r²SCAN run on Ba-Au-Al compound Ba2AuAl7 (space group P-4m2) finished: interband ε2 (0.5 eV) = 48, interband ε2 (0.75 eV) = 36, interband ε2 (1 eV) = 27, interband ε2 (1.25 eV) = 22, interband ε2 (1.5 eV) = 20, interband ε2 (2 eV) = 29
r²SCAN run on Mg4ZnTa3N8 (magnesium zinc tantalum nitride) (space group R-3m) finished: interband ε2 (0.5 eV) = 4.5, interband ε2 (0.75 eV) = 1.1, interband ε2 (1 eV) = 0.34, interband ε2 (1.25 eV) = 0.19, interband ε2 (1.5 eV) = 0.72, interband ε2 (2 eV) = 1.6
r²SCAN run on Y-Sc-Rh compound YSc5Rh4 (space group P4/mmm) finished: interband ε2 (3 eV) = 7.6, interband ε2 (5 eV) = 10
r²SCAN run on gamma′-AlNi3 finished: interband ε2 (0.5 eV) = 24, interband ε2 (0.75 eV) = 42, interband ε2 (1 eV) = 61, interband ε2 (1.25 eV) = 48, interband ε2 (1.5 eV) = 44, interband ε2 (2 eV) = 25